With r²SCAN, we obtain for CsCl-type LiAg [Pm-3m] (remark: not checked against measurements) a Sharvin conductance per unit area through the (001) plane of 0.769 ×10¹⁵ S/m², a Sharvin conductance per unit area through the (110) plane of 0.745 ×10¹⁵ S/m², a Sharvin conductance per unit area through the (111) plane of 0.804 ×10¹⁵ S/m² and an average Sharvin conductance per unit area over all plane orientations of 0.772 ×10¹⁵ S/m².
Calculations on B2 PdCu with r²SCAN (remark: not checked against measurements) yield a Sharvin conductance per unit area through the (001) plane of 0.825 ×10¹⁵ S/m², a Sharvin conductance per unit area through the (110) plane of 0.722 ×10¹⁵ S/m², a Sharvin conductance per unit area through the (111) plane of 0.758 ×10¹⁵ S/m² and an average Sharvin conductance per unit area over all plane orientations of 0.764 ×10¹⁵ S/m².
With HSE06, we obtain for orthorhombic YReB4 [Pbam, no. 55] (r2SCAN structure, axes c < a < b) a Sharvin conductance per unit area through the (111) plane of 0.214 ×10¹⁵ S/m².
With PBEsol, we obtain for trigonal SrGe2 [P-3m1, no. 164] (r2SCAN structure) a Sharvin conductance per unit area through the (0001) plane of 0.0739 ×10¹⁵ S/m², a Sharvin conductance per unit area through the (10-10) plane of 0.128 ×10¹⁵ S/m², a Sharvin conductance per unit area through the (11-20) plane of 0.129 ×10¹⁵ S/m² and a Sharvin conductance per unit area through the (10-11) plane of 0.113 ×10¹⁵ S/m².
With TASK, we obtain for L21 AgAuZn2 (remark: not checked against measurements) a Sharvin conductance per unit area through the (001) plane of 0.876 ×10¹⁵ S/m², a Sharvin conductance per unit area through the (110) plane of 0.858 ×10¹⁵ S/m², a Sharvin conductance per unit area through the (111) plane of 0.889 ×10¹⁵ S/m² and an average Sharvin conductance per unit area over all plane orientations of 0.873 ×10¹⁵ S/m².
With HSE06, we obtain for LaAu [Pnma] (r2SCAN structure, axes b < c < a) a Sharvin conductance per unit area through the (001) plane of 0.292 ×10¹⁵ S/m², a Sharvin conductance per unit area through the (100) plane of 0.260 ×10¹⁵ S/m², a Sharvin conductance per unit area through the (010) plane of 0.252 ×10¹⁵ S/m², a Sharvin conductance per unit area through the (110) plane of 0.260 ×10¹⁵ S/m², a Sharvin conductance per unit area through the (101) plane of 0.296 ×10¹⁵ S/m² and a Sharvin conductance per unit area through the (011) plane of 0.268 ×10¹⁵ S/m².
With HSE06, we obtain for SrPdTl2 [Cmcm] (r2SCAN structure, axes a < c < b) a Sharvin conductance per unit area through the (111) plane of 0.499 ×10¹⁵ S/m².
Calculations on filled skutterudite BaPt4Ge12 (r2SCAN structure) with PBEsol yield a Sharvin conductance per unit area through the (001) plane of 0.382 ×10¹⁵ S/m², a Sharvin conductance per unit area through the (110) plane of 0.387 ×10¹⁵ S/m² and a Sharvin conductance per unit area through the (111) plane of 0.389 ×10¹⁵ S/m².